Computed values

compound & symmetry & system & theory & remark & result \\
\hline
rock-salt ScN & Fm-3m & (001) surface, 9.0 Å film & DFT (LDA) & doubtful: it includes the strain energy of another functional's geometry & specific surface energy 1.52 J/m² \\
AlBN2 & #26 & - & DFT-HSE06 & - & calculated band gap 5.36 eV \\